DFT results

Calculations on the Ir1 Mn1 Nb1 Ru1(110) surface (F4̄3m) (4.4 Å thin film) with PBEsol+SOC yield a net moment of 0.93 μB/atom.
With DFT (PBEsol), we obtain for the Ag1 Al3 Fe2(101) surface (P4/mmm) (10.9 Å thin film) a net moment of 0.25 μB/atom.
Calculations on Ag4 Co1 Ni5 Rh2 (P1) with HSE06 hybrid DFT yield a net moment of 0.65 μB/atom.
With HSE12s, we obtain for the As1 Au1 C2 Mn4(112̄0) surface (P6̄m2) (7.4 Å thin film) a net moment of 1.86 μB/atom.
With DFT (PBEsol), we obtain for a (010) film of Cr2O3 (about 8 Å thick, with Mn for the outermost Cr) a net moment of 1.40 μB/atom.
Calculations on Fe3Co (P4/nmm) with DFT (PBEsol) yield a net moment of 2.29 μB/atom. Experiment gives Fe3Co (phase not stated) a saturation moment per atom of 2.5 μB (approximate peak value of Fe-Co alloys near this composition).
With HSE06 hybrid DFT, we obtain for a (0001)-cut slab of Mn1 Ni9 Pt2 (film thickness ~12 Å, {111}-oriented with respect to the parent cubic axes, Fe in place of the outermost Ni) a net moment of 1.59 μB/atom.
Calculations on Co1 Ni2 Pt1 (I4/mmm) with r2SCAN meta-GGA yield a net moment of 0.96 μB/atom.